Within PBEsol on HSE06 geometries, the Sn–Ga complex (SnSi–GaSi) in Si (charge 0, spin 1/2, about C3v symmetry, nucleus: Si with 4 Si at 2.35 to 2.36 Å, 7.74 Å from the atom with the most spin, mean of 3 alike) (remark: probably depends on the cell's size; the isotropic part lacks core polarization) is found to have a ²⁹Si isotropic hf coupling (A_xx + A_yy + A_zz)/3 of -2.47 MHz and an axial spin-dipolar term b of the ²⁹Si A-tensor (A∥ = a_iso + 2b) of -1.53 MHz. The F–B complex (F_i–B_C) in 4H-SiC (space group #186) (4H polytype, charge +1, spin 1/2, on the quasi-cubic site of C, about Cs symmetry, nucleus: Si with 1 F at 1.68 Å and 3 C at 1.82 to 1.84 Å, 2.96 Å from the atom with the most spin) was studied in r2SCAN on HSE06 geometries (remark: the isotropic part lacks core polarization), where its ²⁹Si isotropic hf coupling (A_xx + A_yy + A_zz)/3 equals -6.96 MHz and its axial spin-dipolar term b of the ²⁹Si A-tensor (A∥ = a_iso + 2b) equals -1.44 MHz. The P–N complex (PSi–NO) in low quartz (SiO2) (charge -1, spin 1/2, about C1 symmetry, nucleus: Si with 4 O at 1.60 to 1.63 Å, 2.98 Å from the atom with the most spin) was studied in DD-PBE0 on HSE06 geometries (remark: this charge is never the stable one; the isotropic part lacks core polarization), where its ²⁹Si isotropic hf coupling (A_xx + A_yy + A_zz)/3 equals 14.6 MHz and its axial spin-dipolar term b of the ²⁹Si A-tensor (A∥ = a_iso + 2b) equals 0.47 MHz. Within PBEsol on HSE06 geometries, Cr incorporated on the Si sublattice (CrSi) in β-Si3N4 (charge 0, spin 1, about Cs symmetry, nucleus: Si with 4 N at 1.71 to 1.74 Å, 2.94 Å from the atom with the most spin, mean of 4 alike) (remark: the isotropic part lacks core polarization) is found to have a ²⁹Si isotropic hf coupling (A_xx + A_yy + A_zz)/3 of -11.2 MHz and an axial spin-dipolar term b of the ²⁹Si A-tensor (A∥ = a_iso + 2b) of -0.91 MHz.